compound  case  method  remark  result
TMS-silylated amorphous SiO2 with 2.1 O-SiMe3 and 2.1 OH per nm²  N atom (in C5H9N2, which has no bond to the surface; bonded to 3 C; one of 2 alike) of reacted 1,3-dimethylimidazol-2-ylidene (turned into C5H9N2 (with H from the slab, with no bond to the surface)), at a coverage of 0.69/nm²  HSE06 ΔSCF on r2SCAN+rVV10 geometries  not checked against measurements; one small patch, and a learned potential made the glass; the surface is metastable, as it has a lower form; other products may be lower  N 1s CLS relative to N with 3 C neighbors in the gaseous NHC IMe 1.37 eV
hydroxyl-covered monoclinic HfO2(-111) with OH densities of 2.3 nm⁻² (terminal) and 2.3 nm⁻² (bridging)  N atom (bonded to 2 C and Si) of intact adsorbed SiH2(NMe2)2, at a coverage of 0.76/nm²  HSE06 ΔSCF on r2SCAN+rVV10 geometries  not checked against measurements; a bond of the surface opens  core-level N 1s binding-energy shift (relative to N bonded to 2 C and Si in gaseous SiH2(NMe2)2) -0.69 eV